Q: What does r²SCAN+rVV10 give for the reaction Zr* + 4 F* + 3 Htfac(g) → Zr vacancy + ZrF(tfac)3(g) + 3 HF(g) (tfac = trifluoroacetylacetonate) at a top Zr atom (originally bonded to 6 F; already out on the surface, 6.4 Å from its lattice site) on fluorinated (-111) facet of m-ZrO2 carrying 18.0 F per square nanometre (surface: rebuilt, cell area: 1.33 nm²) (remark: this method missed its lab check on which materials etch; the surface has many rebuilt forms, and lower ones may exist; the surface is metastable, as it has a lower form)?
A: The net reaction energy per atom removed is 2.20 eV.

Task: estimate the r²SCAN result for a substitutional tantalum impurity at the indium site in cubic ordered In0.25Al0.75As (space group #215) (ordered phase of the alloy).
Answer: Bader charge of the Ta atom in charge state +2 1.61 e, Bader charge of the Ta atom in charge state +1 1.47 e and Bader charge of the Ta atom in charge state 0 1.28 e

Q: What does DLPNO-CCSD(T)/CBS//B3LYP-D4 plus ωB97M-V/SMD solvation give for the wet-etch step in which aqueous F⁻ breaks the Si-C bond of the SiC or SiCO model cluster SiF3-CH2CH2SiH3 (explicit solvation by 3 further H2O, 1 mol dm⁻³ etchant, by an associative mechanism) (remark: this method missed its lab check; the change with temperature is unreliable)?
A: The per-bond log10 TST rate (rate in s⁻¹) for 1 M etchant at T = 80 °C is -8.3.

Q: What does HSE06 on r²SCAN geometries give for an O atom (bonded to 3 Ga; 3.31 Å from the defect) at an O vacancy (charge 0; the missing O was bonded to 3 Ga and 1 Zn; nearest metals Ga at 1.4 Å, Ga at 1.8 Å, Zn at 2.6 Å, Ga at 2.8 Å and Ga at 3.5 Å) in amorphous Ga-Zn-O with Ga:Zn = 5:1 (remark: such values missed their lab check; a learned potential made the glass; includes a lasting rearrangement of the glass)?
A: The ¹⁷O quadrupole coupling constant (C_Q) is 5.07 MHz.